Calculated properties

With rev-vdW-DF2, we obtain for Na2PtS2 (Immm) (remark: doubtful) a me* of 0.40 m_e.

Calculations on a (010) film of Ca3Pd (about 10 Å thick) with optB86b-vdW yield a density of states within about 0.2 eV of the Fermi energy of 0.672 states/eV per atom.

With GGA-PBEsol, we obtain for the neutral In vacancy (site 2 of 2) in In2MgGeO6 (R3) (vs. pure elements, 40 atoms/cell) a defect formation enthalpy ΔHf of 8.61 eV.

Calculations on a BiMoO4(010) slab (Pnc2) (8.1 Å thin film) with r²SCAN yield an ionisation energy of 4.57 eV.

Calculations on Ag3SbO4 (P-43n) with MACE-MPA-0 (machine-learned potential) yield a heat of formation of -0.69 eV per atom.

With HSE06, we obtain for substitutional P on the O site (5-fold site) in Ru2Ba3KO9 (P-3m1) (1 out of 18) (remark: not the ground state) a density of states within about 0.4 eV of the Fermi energy of 0.148 states/eV per atom, a DOS spin polarization near EF of 99.53 %, a net spin magnetic moment per cell of 9 μ_B and a largest atomic spin magnetic moment of 1.594 μ_B.

With r²SCAN, we obtain for Ge substituting for Se (site 1 of 3) in Ag3PSe4 (Pmn21) (1 in 16) a substitution energy of 1.43 eV.

With SCAN+rVV10, we obtain for substitutional Ta on the Cm site in CmO2 (Fm-3m) (1 out of 8) a net spin magnetic moment per cell of 43 μ_B and a largest atomic spin magnetic moment of 6.391 μ_B.

Calculations on Mg substituting for Na in NaGaO2 (I-42d) (1 in 8) with GGA-PBEsol yield a substitution energy of 0.20 eV.

With r²SCAN, we obtain for ordered AlP0.25As0.375Sb0.375 (Cm) an a-axis lattice constant of 26.90 Å, a cell length b of 4.110 Å and a c-axis lattice parameter of 7.125 Å.

With HSE06, we obtain for an ordered TiTa0.5Nb1.5(010) slab (P-1) (10.7 Å thin film) an electron work function of 3.64 eV.

With r²SCAN, we obtain for AgAuMgSr (R3m) a density of states within about 0.2 eV of the Fermi energy of 0.431 states/eV per atom and an average Fermi velocity of 7.796 10⁵ m/s.

With HSE06, we obtain for a slab cut parallel to the (100) plane of Nb2HfSi2 (thickness ≈ 10 Å, indices referred to the ordered cell, Ti substituted for the outermost Nb) a density of states within about 0.2 eV of the Fermi energy of 0.375 states/eV per atom, a DOS spin polarization near EF of 4.49 % and a largest atomic spin magnetic moment of 0.867 μ_B.

Calculations on the neutral In vacancy (site 5 of 5) in In5Ag8Ni (Pm) (vs. pure elements, 28 atoms/cell) with BEEF-vdW (remark: doubtful: it includes the strain energy of another functional's geometry) yield a defect formation enthalpy ΔHf of 0.18 eV.

With r²SCAN, we obtain for Ta2SrBa3O9 (P-3m1) a heat of formation of -3.31 eV per atom.

Calculations on Cd substituting for Mg (site 2 of 2) in Mg4NiZn (Fmmm) (1 in 16) with HSE06 yield a density of states within about 0.4 eV of the Fermi energy of 0.324 states/eV per atom.

With r²SCAN, we obtain for substitutional As on the Mg site in antifluorite magnesium germanide (Fm-3m) (1 out of 32) an a-axis lattice constant of 6.368 Å, an avg. dopant–NN distance (4 neighbors) of 2.776 Å and a ΔV_atom/V_atom of 0.077 %.

Calculations on the (110) surface of La5NS4 (I4/mmm) (5.7 Å film) with r²SCAN yield a ⟨dNN⟩ of 2.722 Å, a film thickness measured between the outermost atomic centers of 3.284 Å and a shortest interatomic distance of 2.263 Å.

With SevenNet-0 (machine-learned potential), we obtain for substitutional Ga on the Pt site (next to 2 Mo, 6 Ni and 4 Pt) in Ni5Pt6Mo (Cmmm) (1 out of 18) a substitution energy of -1.22 eV.

Calculations on the (100) surface of Rb2UO4 (rubidium uranate) (I4/mmm) (4.3 Å thin film) with GGA-PBEsol yield a CBM depth below vacuum of 1.95 eV.

With GGA-PBEsol, we obtain for Co6Ru3In2MgC3 (C2/m) an average distance d_avg from Mg to the 12 nearest atoms of 2.734 Å and an average distance d_avg from In to the 12 nearest atoms of 2.739 Å.

With MVS, we obtain for CdAuCs2O (P2_1/m) a calculated bandgap of 0.00 eV.

With vdW-DF3-opt1, we obtain for SnWS4 (Pmmn) a density of states within about 0.4 eV of the Fermi energy of 0.386 states/eV per atom.

Calculations on a Pd3W(100) slab (Pmmn) (9.0 Å thin film) with r²SCAN+SOC yield a calculated bandgap of 0.00 eV.